Simulation summary

According to CCSD(T)//ωB97X-D3(BJ), the gas-phase ion-pair formation e⁻ + Te(vinyl)Cl → TeCl⁻ + C2H3⁺ + e⁻ (remark: not checked against measurements) has a reaction threshold energy from thermochemistry at 0 K of 8.90 eV. At the B2GP-PLYP-D3(BJ)//ωB97X-D3(BJ) level, the gas-phase ion-pair formation e⁻ + Fe(C6H6) → Fe⁻ + C6H6⁺ + e⁻ (remark: not checked against measurements) shows a reaction threshold energy from thermochemistry at 0 K of 9.26 eV.